lanthanum nickel tin antimonide (La2Ni4Sn3Sb) [P-4m2, no. 115] by DFT-r2SCAN → hyperbolic bandwidth 0.00 eV, mean imaginary part of the interband dielectric function from 800 to 2500 nm 25